Simulation summary

Task: estimate the transition-state theory on optB88-vdW//r²SCAN+rVV10 (no better than guessing on published processes) result for the initial uptake of HfCl4 after the inhibitor butylphosphonic acid (100 Pa; a full layer wherever it stays) on TiN(111) having a complete layer of O at the next N positions with H on one O in three, as against amorphous SiO2 with 4.1 OH/nm² (under 10 Pa of precursor) (remark: r2SCAN+rVV10 missed its lab check on sticking probabilities; first steps on ideal surfaces, not a film's selectivity; one patch of a glass that a learned potential made; the slab has a lower form; this approach missed its lab check on selectivity; uptake on SiO2 may be too high; uptake on oxidised TiN is rough).
Answer: log10 of the uptake rate on oxidised TiN over that on SiO2 at 150 °C 0.0, log10 of the uptake rate on oxidised TiN over that on SiO2 at 250 °C 0.0 and log10 of the uptake rate on oxidised TiN over that on SiO2 at 350 °C 0.0